DFT results

(C2H6OS)(CH2Cl2) (No. 2) / r²SCAN+rVV10 / average electron effective mass: 2.30 m₀
Sn5Te4Se (I4/mmm) / r²SCAN+rVV10 / −ε_1/ε_2 at 633 nm: 0.36 / absorptance averaged over the solar spectrum in the opaque limit: 32 % / visible transmittance T_vis at a film thickness of 10 nm: 11 % / width of the energy range where the principal components of Re ε differ in sign: 0.00 eV / mean ε2 over 800–2500 nm (interband only, no Drude term): 42
Tl6RuO6 (R-3), 99Ru Mössbauer spectrum / r²SCAN / Ru isomer shift δ (vs. Ru metal): 0.13 mm/s / nuclear quadrupole coupling constant of ruthenium: 0.08 mm/s / V_zz(Ru): 1.09 ×10²¹ V/m² / (V_xx − V_yy)/V_zz at the Ru site: 0.00
SrUNbO6 (P-31c) / r²SCAN+U / average electron effective mass: 9.90 m₀
Ni2Cu2AuZn2 (No. 12) / r²SCAN / plasma energy: 6.25 eV / Fermi-surface rms average of v_F: 6.38 ×10⁵ m/s / ρ_0 × λ: 8.27 ×10⁻¹⁶ Ω m² / lowest Drude plasma frequency: 6.10 eV / largest intraband plasma frequency: 6.52 eV / product of bulk resistivity and mean free path (ρ_0λ) along the optimal axis: 7.52 ×10⁻¹⁶ Ω m²
EuMnRhGe2 (No. 119) / r²SCAN / modulus of the germanium nuclear quadrupole coupling e²Qq/h: 34.6 MHz / highest NQR transition frequency for Ge: 5.55 MHz
K4NpPu3S8 (R-3m) / r²SCAN+rVV10 / density-of-states mass of conduction electrons: 14 m₀ / conduction-band effective DOS at 300 K: 1.3e+21 per cm³ / separation between the lowest conduction band and the next one of the same spin: 0.00 eV / absolute energy difference between the majority- and minority-spin conduction band edges: 0.88 eV / m_h*: 1.8 m₀ / valence-band density-of-states effective mass: 1.6 m₀
Ca2GaAl7 (P4mm) / r²SCAN / optical absorption per unit volume of a small spherical particle in water between 400 and 700 nm: 8.2 μm²/μm³ / optical absorption per unit volume of a small spherical particle in water between 700 and 1350 nm: 4.8 μm²/μm³
Ba3Zn8Ga3 (No. 12) / r²SCAN / CIELAB lightness L*: 81 / CIELAB red-green coordinate a*: -1 / b* value: -2 / C* (CIELAB color): 2
BiFeO3 (No. 6) / r²SCAN+U / mean Bi Bader volume: 19.1 Å³ / mean Fe Bader volume: 8.6 Å³ / mean O Bader volume: 13.4 Å³
VFeSb (No. 216) / r²SCAN / spectral reflectance R(λ) at 450 nm: 53 % / spectral reflectance R(λ) at 550 nm: 46 % / spectral reflectance R(λ) at 633 nm: 44 % / spectral reflectance R(λ) at 650 nm: 43 %
Y2InGe (P21/m) / r²SCAN / 4d orbital population per Y atom (occupied states): 2.0 / band center ε_4d − E_F of occupied Y states: -1.75 eV / 5s orbital population per In atom (occupied states): 1.1 / band center ε_5s − E_F of occupied In states: -5.63 eV / 5p orbital population per In atom (occupied states): 2.3 / band center ε_5p − E_F of occupied In states: -2.06 eV